First-principles data

We ran PBE on Nb3Ni3C (Fd-3m) and found that its maximum spin magnetic moment on a single atom is 0.000 μ_B. When O6Sr2TiZr (P4mm) is calculated with LDA, the calculated Eg is 1.93 eV. We ran PET-MAD-S 1.6+D3(BJ) (machine-learned potential) on zinc monoselenide (ZnSe) (P4/nmm) (-1.5% biaxial strain in the (001) plane) and found that its lowest optical-branch frequency at the BZ center (negative for an imaginary mode) is 92.69 cm-1. We ran MACE-MPA-0 (machine-learned potential) on NiPdRu2Si4 (Pm) and found that its bulk modulus B0 is 172 GPa.